DFT results

With r2SCAN ΔSCF on r2SCAN+rVV10 geometries, we obtain for an O atom (in C2H3O2; bonded to C, and to Zn of the surface; one of 2 alike) of reacted acetic acid (split into C2H3O2 (on Zn) and H (on F)) on fluorinated wurtzite ZnO(0001), with 5.6 bridging F per nm² (coverage 0.92 per nm²) (remark: its lab check passed, but had no case like this; the slab has an unscreened polarization field; the slab's own field lowers the top's lines by roughly 0.2 eV against the substrate's; other products may be lower) an O 1s core-level binding energy (CLBE, from the surface's pre-adsorption vacuum level, aligned to one measured peak) of 537.21 eV, a ΔBE(O 1s) vs. the substrate peak of 1.26 eV and an initial-state O 1s chemical shift referenced to the substrate signal of 0.13 eV. Calculations on an O atom (bonded to C; one of 5 alike) of intact adsorbed W(CO)6 on amorphous Al2O3 with 7.2 F per nm² (coverage 0.90 per nm²) with PBEsol ΔSCF on r2SCAN+rVV10 geometries (remark: its lab check passed, but had no case like this; one small patch, and a learned potential made the glass; the surface is metastable, as it has a lower form) yield an O 1s core-level binding energy (CLBE, from the surface's pre-adsorption vacuum level, aligned to one measured peak) of 540.04 eV and a ΔBE(O 1s) vs. the substrate peak of 2.30 eV. With PBEsol ΔSCF on r2SCAN+rVV10 geometries, we obtain for an O atom (in CH4AlO; bonded to H and Al, and to Hf of the surface; accepting an H bond from O, donating an H bond to O) of the adsorbed product of the step O-AlMe2* + H2O → O-AlMe(OH)* + CH4 (earlier: AlMe3 monomer binds at O-H and loses Me as CH4) on amorphous HfO<sub>2</sub> with a surface OH density of 6.7 nm⁻² (coverage 0.84 per nm²) (remark: its lab check passed, but had no case like this; one small patch, and a learned potential made the glass; the product may have lower forms) an O 1s core-level binding energy (CLBE, from the surface's pre-adsorption vacuum level, aligned to one measured peak) of 536.47 eV and a ΔBE(O 1s) vs. the substrate peak of 1.96 eV.